Computed values

Crystal & Symmetry & Theory & Result \\
\hline
Y3B2 & Pmma & DFT-r2SCAN & mass density 4.58 g cm⁻³; E$_{compound}$ − E$_{competing}$ phases 19 meV atom⁻¹; crystal binding energy relative to isolated atoms 5.31 eV per atom; density of states at the Fermi energy 0.51 per eV per atom \\
CaMgZr2N4 & R-3m & DFT-r2SCAN & G-modulus 131 GPa; E 316 GPa \\